Within r2SCAN meta-GGA, BaCu3Ga (Imma) is found to have a resistivity–mean free path product along the worst axis of 24.9 ×10⁻¹⁶ Ω m².
Within r2SCAN meta-GGA, Mg4Pd5In (P4/mmm) is found to have a nearest-neighbour bond length d(Mg–Pd) of 2.73 Å and a nearest-neighbour bond length d(Pd–In) of 2.80 Å.
Within r2SCAN+rVV10 shifted to the HSE06 gap, Ba5Bi2 (C2/c) is found to have a calculated onset energy in excess of the band gap Eg of 0.03 eV, an E_onset (direct absorption, α = 10/μm) of 0.58 eV, a 589 nm absorption coefficient due to k-conserving transitions of 32 per μm and an ideal solar cell efficiency for a 0.5 μm thick absorber with direct absorption only of 0.6 %.
Y3V2N6 (I4/mmm) was studied in r2SCAN meta-GGA, where its incompressibility equals 191 GPa.
Within r2SCAN meta-GGA, Sc6AlTe2 (P-62m) is found to have an E_form of -0.72 eV atom⁻¹.
HSeF (P1) was studied in r2SCAN+rVV10, where its average volume per atom equals 15.2 Å³ per atom.
Within r2SCAN meta-GGA, K7LiSi8 (Pa-3) is found to have an effective mass of electrons of 1.20 m₀.
Nb12O29(SeO4) (C2) was studied in r2SCAN meta-GGA, where its average volume per atom equals 13.7 Å³ per atom.